First-principles data

With HSE06, we obtain for N on O's site near the interface of amorphous SiO2 on amorphous InGaZnO4 (2.5 Å into the amorphous InGaZnO4 from interface 1, at a site bonded to 1 Ga + 1 In + 1 Zn) (remark: one site in one model; a metastable level; a nearby site is lower; a lower state of another sort isn't counted; includes a wider rearrangement of the stack; not converged with the cell's size; this method missed its lab check; includes rebonding) a vertical level above valence band of amorphous InGaZnO4 (charge +2 to +3) of -0.02 eV, a relaxation energy after the vertical transition (charge +2 to +3) of 1.33 eV and a mass-weighted displacement ΔQ between the charge states (+3/+2) of 23.9 amu^½ Å.